Al₆CuPtNi₂Co₂ [Pmm2, #25] | PBEsol | enthalpy of formation: -0.6 eV/atom
ZnMgO₂ [P3m1, #156] | PBE | enthalpy of formation: -2.0 eV/atom
gamma-gallium selenide | LDA (remark: doubtful: it includes the strain energy of another functional's geometry) | enthalpy of formation: -0.5 eV/atom; vs experimental value: GaSe (phase not stated): formation enthalpy -35 kcal/mol (298 K, combustion calorimetry)
HgPbS₂ [R3m, #160] | r²SCAN (remark: doubtful: it includes the strain energy of another functional's geometry) | enthalpy of formation: -0.3 eV/atom
Ca₄Sb₂Se [P6̄m2, #187] | SevenNet-0 (machine-learned potential) (remark: doubtful: it relaxed to a cell whose proportions differ from the given one's by over 8%) | enthalpy of formation: -1.2 eV/atom
Sn₃PbO₈ [Cmmm, #65] | r2SCAN+D3(BJ) (remark: doubtful: it includes the strain energy of another functional's geometry) | enthalpy of formation: -1.8 eV/atom
BiSbSe₂Te [R3m, #160] | PET-OMAD-S+D3(BJ) (machine-learned potential) | enthalpy of formation: -0.2 eV/atom
BiLiCl₄ [C2/m, #12] | r2SCAN+D3(BJ) (remark: doubtful: it includes the strain energy of another functional's geometry) | enthalpy of formation: -1.5 eV/atom
Ta2NbGe6 [C222] | PBEsol | enthalpy of formation: -0.4 eV/atom
AgInI4 [P2/m] | PBE+D3 | enthalpy of formation: -0.7 eV/atom
CrMo₂ [I4/mmm, #139] | rVV10 (remark: doubtful: it includes the strain energy of another functional's geometry) | enthalpy of formation: 0.1 eV/atom
PdPt₃Fe₄ [Cmmm, #65] | PBE | enthalpy of formation: -0.2 eV/atom
Bi₃TeSe₂ [P3m1, #156] | r2SCAN+D3(BJ) | enthalpy of formation: -0.3 eV/atom
4H-silicon carbide | PBE | enthalpy of formation: -0.3 eV/atom; vs experimental value: formation enthalpy -66.6 kJ/mol (4H)
Mo3CrN4 [P-3m1] | PBEsol | enthalpy of formation: -0.6 eV/atom
Al₂Co₃Ti [Pmma, #51] | r²SCAN (remark: doubtful: it includes the strain energy of another functional's geometry) | enthalpy of formation: -0.5 eV/atom
In₄Se₃S [Cm, #8] | PBE+D3(BJ) | enthalpy of formation: -0.5 eV/atom
Ni₂Co₂YB [C222, #21] | TPSS (remark: doubtful: it includes the strain energy of another functional's geometry) | enthalpy of formation: -0.4 eV/atom
Na₂PbO₂ (sodium plumbite) [P2₁2₁2₁, #19] | MACE-MPA-0+D3(BJ) (machine-learned potential) | enthalpy of formation: -1.4 eV/atom
SnTaSe₄ [P2/m, #10], freestanding sheet, 1 layer thick | LDA | enthalpy of formation: -0.5 eV/atom
Mn2Fe3Pt3Ni4 [Pm] | PBEsol | enthalpy of formation: -0.1 eV/atom
rock-salt cadmium oxide | PBE | enthalpy of formation: -1.0 eV/atom; vs experimental value: formation enthalpy -258.35 kJ/mol (single crystal, 298 K)
VTa₃O₁₀ [Pm, #6] | r²SCAN | enthalpy of formation: -2.9 eV/atom
Ni₂GeSi [P2₁/m, #11] | LDA (remark: doubtful: it includes the strain energy of another functional's geometry) | enthalpy of formation: -0.5 eV/atom